Computed values

tetragonal SrRh4Si3 (P4/mmm)
functional: DFT-r2SCAN
mean phonon frequency (Sr): 134 cm-1
mean phonon frequency (Rh): 176 cm-1
mean phonon frequency (Si): 321 cm-1

orthorhombic YPtGe (Pnma)
functional: DFT-r2SCAN
mean phonon frequency (Y): 139 cm-1
mean phonon frequency (Pt): 92 cm-1
mean phonon frequency (Ge): 169 cm-1

trigonal SrPtIrO6 (P312)
functional: DFT-r2SCAN
mean phonon frequency (Sr): 125 cm-1
mean phonon frequency (Pt): 192 cm-1
mean phonon frequency (Ir): 199 cm-1
mean phonon frequency (O): 461 cm-1

orthorhombic CaCuMg14O16 (Pmmm)
functional: DFT-r2SCAN
mean phonon frequency (Ca): 319 cm-1
mean phonon frequency (Cu): 210 cm-1
mean phonon frequency (Mg): 336 cm-1
mean phonon frequency (O): 431 cm-1

orthorhombic TeO2 (tellurium(IV) oxide) (Ima2)
functional: DFT-r2SCAN
mean phonon frequency (Te): 173 cm-1
mean phonon frequency (O): 392 cm-1

trigonal Sn2Sb2Se5 (P-3m1)
functional: r²SCAN+rVV10
mean phonon frequency (Sn): 80 cm-1
mean phonon frequency (Sb): 84 cm-1
mean phonon frequency (Se): 110 cm-1

monoclinic C7H5KOS (potassium thiobenzoate) (C2/c)
functional: r²SCAN+rVV10
mean phonon frequency (K): 118 cm-1
mean phonon frequency (H): 1651 cm-1
mean phonon frequency (C): 840 cm-1
mean phonon frequency (O): 487 cm-1
mean phonon frequency (S): 233 cm-1

tetragonal ordered Sr0.8Ca0.2F2 (I4/m)
functional: DFT-r2SCAN
mean phonon frequency (Sr): 152 cm-1
mean phonon frequency (Ca): 208 cm-1
mean phonon frequency (F): 254 cm-1

monoclinic Ga2VMoO6 (C2/c)
functional: r²SCAN+U
mean phonon frequency (Ga): 255 cm-1
mean phonon frequency (V): 288 cm-1
mean phonon frequency (Mo): 221 cm-1
mean phonon frequency (O): 467 cm-1

orthorhombic YVS3 (Pnma)
functional: DFT-r2SCAN
mean phonon frequency (Y): 132 cm-1
mean phonon frequency (V): 200 cm-1
mean phonon frequency (S): 245 cm-1

tetragonal AgIn4AlTe8 (P-42m)
functional: r²SCAN+rVV10
mean phonon frequency (Ag): 79 cm-1
mean phonon frequency (In): 114 cm-1
mean phonon frequency (Al): 271 cm-1
mean phonon frequency (Te): 102 cm-1

Hf2ZrS6 (C2/m)
functional: r²SCAN+rVV10
mean phonon frequency (Hf): 110 cm-1
mean phonon frequency (Zr): 156 cm-1
mean phonon frequency (S): 260 cm-1